Simulation summary

compound	symmetry	case	method	volume per atom [A^3/atom]
BeCo2Si	P4/mmm	-	r2SCAN+rVV10	9.3
tetragonal RuCaBa2Se6	I4/m	+1.2% biaxial strain in the (001) plane	DFT-PBEsol	27.2
RuB	P-6m2	-	DFT-HSE06	9.9
cubic AlFe4U	F-43m	-	MACE-MPA-0 (machine-learned potential)	14.1